Calculated properties

monoclinic ZrO2 (P21/c), Pd on Zr's site, charge -2, atom: Zr with 7 O at 1.96 to 2.30 Å, 4.1 Å from the defect | PBEsol ΔSCF on r²SCAN geometries (remark: such values missed their lab check, which had only other elements) | Zr 3d XPS chemical shift relative to the defect-free host -0.65 eV
orthorhombic-phase (100) Hf$_{0.5}$Zr$_{0.5}$O$_2$ on top of a-SiO$_2$, Zr atom (bonded to 6 O at 2.04 to 2.36 Å; 2.1 Å from the defect's centre; 6.3 Å into the orthorhombic Hf0.5Zr0.5O2 from the interface) at an O vacancy (charge 0; 5.7 Å into the orthorhombic Hf0.5Zr0.5O2 from the interface) in a stack | r²SCAN ΔSCF on HSE06 geometries (remark: atoms' shifts narrowly missed their lab check; one small model of the interface; the alloy is an ordered stand-in) | core-level Zr 3d binding-energy shift (relative to the mean line inside the orthorhombic Hf0.5Zr0.5O2 without the defect) -0.89 eV
ZrSiO$_4$ (I4$_1$/amd, no. 141), hydrogen interstitial defect, charge -1, atom: Zr with 8 O at 2.13 to 2.29 Å, 4.1 Å from the defect | HSE06 ΔSCF on r²SCAN geometries (remark: such values missed their lab check, which had only other elements) | Zr 3d XPS chemical shift relative to the defect-free host -0.56 eV